Computed values

splitting of surface-bound SiClI₃ into surface-bound SiClI₂ and one iodine adatom on the nickel/silicon-terminated (010) face of NiSi (b the shortest axis, c the longest)
functional: harmonic transition-state theory on optB88-vdW//rev-vdW-DF2
remark: the same calculation in rev-vdW-DF2 missed its lab check on barriers; it probably has a faster way to split; no saddle, as the path falls straight to the products; a reactant or product has no intact minimum
common logarithm of the rate constant of the back reaction in s⁻¹ per site, at 300 °C and unit coverages: 3.8